DFT results

formula	space group	functional	remark	ΔEf [eV atom⁻¹]	measured
Al₅As₂Sb₃	I4̄m2, #119	PET-OMAD-S+D3(BJ) (machine-learned potential)	-	-0.14	-
V₂TiReS₈	Pmm2, #25	HSE06+D3(BJ)	-	-1.13	-
WPt	Pmma, #51	HSE	doubtful: it includes the strain energy of another functional's geometry	-0.27	-
Na₂Ag₃F₄Br	Cm, #8	PET-MAD-S 1.6 (machine-learned potential)	-	-1.67	-
Fe₂Al	I4/mcm, #140	RPA@PBEsol	doubtful: it includes the strain energy of another functional's geometry	0.07	-
TaMo	Cmme	r²SCAN	-	-0.07	-
MnHgSe₂	R3̄m, #166	optPBE-vdW	-	-0.37	-
Ti3Mo3PtAl	R3	r2SCAN+D3(BJ)	-	-0.43	-
palladium silicide	P6̄2m, #189	revTPSS	doubtful: it includes the strain energy of another functional's geometry	-0.76	formation enthalpy -240.2 kJ/mol
LiBaSrCuO₄	Pmmm, #47	r²SCAN	-	-2.07	-
Ru₂Ir	P6̄m2, #187	GGA-PBEsol	-	-0.03	-
Ag₂BrCl	Cmmm, #65	GGA-PBEsol	-	-0.38	-
Cs5AgI4	I4/mmm	r²SCAN	-	-1.48	-
CuTl3P2Te2	P-4m2	SCAN+rVV10	doubtful: it includes the strain energy of another functional's geometry	0.06	-
Hf₃NbCN₃	P4/mmm, #123	DFT-LDA	-	-1.78	-
Rb₂BiSbO₄	C2, #5	r2SCAN+D3(BJ)	-	-1.59	-
HfTi₂GeO₈	Cmm2, #35	GGA-PBEsol	-	-2.83	-
Li2Si	R-3m	GGA-PBEsol	-	-0.22	-
CaZnSi	C2/m, #12	N12	-	-0.39	-
PtSeO₄	I4̄, #82	MACE-MPA-0 (machine-learned potential)	-	-0.52	-
Sr₂CN₂BrI	Cm, #8	r²SCAN	-	-1.59	-
MgSc₂HfN₄	P2/m, #10	SCAN	doubtful: it includes the strain energy of another functional's geometry	-1.96	-
KZnSb	P63/mmc	HSE	-	-0.48	-
PdZn₅	P6̄2m, #189	r²SCAN	-	-0.25	-